## SrAgAsS4 in I-4
DFT (r2SCAN) results
computed band-gap energy: 1.97 eV

## TlAlPAs in Cm, on the lattice of InAlPAs
GW (G₀W₀@r²SCAN) results
computed band-gap energy: 1.05 eV

## UCu2Sn2 in P4/nmm
DFT (r2SCAN) results
computed band-gap energy: 0.00 eV

## Pd3Ag2 in P4/mmm, +2% biaxial strain in the (001) plane
AM05 results
computed band-gap energy: 0.00 eV

## Mg4Sc5Ni in P4/mmm, +2% uniaxial strain along [001]
hybrid DFT (HSE06) results
computed band-gap energy: 0.00 eV

## FeCo3Al4 in P4/mmm
OFR2 results
computed band-gap energy: 0.00 eV

## tetragonal barium tungstate
evGW0@r²SCAN results
computed band-gap energy: 7.49 eV

## NbCo2Al in P4/mmm
DFT-PBEsol results
computed band-gap energy: 0.00 eV

## Ni3B2 in P4/mbm, at 6 GPa
DFT (r2SCAN) results
computed band-gap energy: 0.00 eV

## SrMg2Ti2O7 in Cm, Cm order with 50% unlike pairs
DFT (r2SCAN) results
computed band-gap energy: 1.24 eV

## Ge3Bi2Te6 in R-3m, +1.8% shear strain between [1-100] and [0001]
hybrid DFT (HSE06) results
computed band-gap energy: 0.97 eV
lab value: unstrained Ge3Bi2Te6 (R-3m): band gap = 0.24 eV (0 K)

## Hg2CdSeTe2 in P3m1, on the lattice of Hg2ZnSeTe2
PBE0 results
computed band-gap energy: 0.84 eV

## La3Ru2Ga3 in C2/m
DFT-PBEsol results
computed band-gap energy: 0.00 eV

## C10H12Br2CuN4O2 in P-1, at 2 GPa
HSE06+D3(BJ) results
computed band-gap energy: 2.36 eV

## Mn2MoN in R3m, +2% biaxial strain in the (11-20) plane
HISS results
computed band-gap energy: 0.00 eV

## SrCu2PbSb2 in P-3m1
MS-PBEl results
computed band-gap energy: 0.00 eV

## Ba3ZnAs2O in P4/mmm
DFT-PBEsol results
computed band-gap energy: 0.30 eV

## Pd6CuAu in P2/m
PBEsol+SOC results
computed band-gap energy: 0.00 eV

## Sb4Se3 in R-3m
HSE06+D3(BJ) results
computed band-gap energy: 0.00 eV

## B2Br3I3 in P-6, at 3 GPa
DFT (LDA) results
computed band-gap energy: 1.99 eV

## BaMn2O8 in P-3m1
DD-RSH-CAM results
computed band-gap energy: 4.80 eV

## Cu2Au3Sb in Cmmm
HSE12s results
computed band-gap energy: 0.00 eV

## LaNi2Al2 in P4/nmm, on the lattice of LaPd2Al2
DFT (r2SCAN) results
computed band-gap energy: 0.00 eV

## LiCa2RuO6 in I4/m, -0.8% uniaxial strain along [110]
hybrid DFT (HSE06) results
remark: doubtful: the cells may differ in a second way, such as a distortion that only some of them made, so their differences needn't come from the stated change
computed band-gap energy: 0.60 eV